Calculated properties

- reaction [Sn(OH)4(H2O)2] + HSO4⁻ + H⁺ ⇌ [Sn(SO4)(OH)2(H2O)3] + H2O in aqueous solution, ligand, in any protonation state: sulfate: DLPNO-CCSD(T)/CBS//B3LYP-D4 plus ωB97M-V/SMD solvation with no outer waters and a literature proton hydration energy (remark: not checked against measurements, and ωB97M-V/SMD's mean absolute error on binding constants is 8.1 log units) decadic logarithm of K_eq at 25 °C 4.7
- Ti-doped tetragonal ZrO2 (P42/nmc) with 6.25% of the cation sites substituted, epitaxial constraint: polar phase (111), biaxial strain 0%, orientation of lowest energy for this phase, 1 SQS, Zr30Ti2O64: HSE06 on r2SCAN+rVV10 geometries (remark: not checked against measurements) computed bandgap (counting any defect levels) 5.16 eV
- polar orthorhombic (Pca21) Hf0.5Zr0.5O2 with Zn on 3.12% of the cation sites and compensating vacancies on 1.56% of the O sites, (001) epitaxial film, -2% biaxial strain, alloy modeled by one Zr16Hf15ZnO63 SQS: r2SCAN+rVV10 average Born effective charge of Zn 2.42 e, average Born effective charge of Hf 5.23 e, average Born effective charge of Zr 5.32 e, average Born effective charge of O -2.63 e
- a-InZnO (In:Zn = 1:3), O atom (bonded to 1 In and 3 Zn at 1.96 to 2.10 Å), pristine, quenched model 3: HSE06 on r2SCAN geometries (remark: such values missed their lab check; a learned potential made the glass) ¹⁷O quadrupole coupling constant (C_Q) 1.63 MHz
- a-InGaO (In:Ga = 3:1), O atom (bonded to 4 In at 2.12 to 2.34 Å), pristine, quenched model 1: r²SCAN (remark: such values missed their lab check; a learned potential made the glass) ¹⁷O quadrupole coupling constant (C_Q) 2.06 MHz, asymmetry η_Q of the quadrupole coupling tensor 0.52
- gas-phase reaction SeCl(NCO) → SeCl + NCO: ωB97M(2)//PBE0-D3(BJ) (remark: not checked against measurements) bond dissociation enthalpy at 298 K 248.1 kJ/mol
- orthorhombic NiSi in Pnma, substitutional rhodium impurity at the nickel site: r²SCAN (remark: not checked against measurements) relative formation energy of Rh (most stable site = 0) under extreme Ni-rich conditions, at which a native defect forms at no energy cost 0.00 eV, relative formation energy of Rh (most stable site = 0) under extreme Si-rich conditions, at which a native defect forms at no energy cost 0.00 eV, E_f − E_f,min for Rh sites at mid-range chemical potentials 0.00 eV
- wurtzite AlN with Y on 8.33% of the cation sites, stress-free, one quasi-random Al44Y4N48 cell: r2SCAN+rVV10 piezoelectrically stiffened longitudinal sound velocity along the c axis 10.13 km/s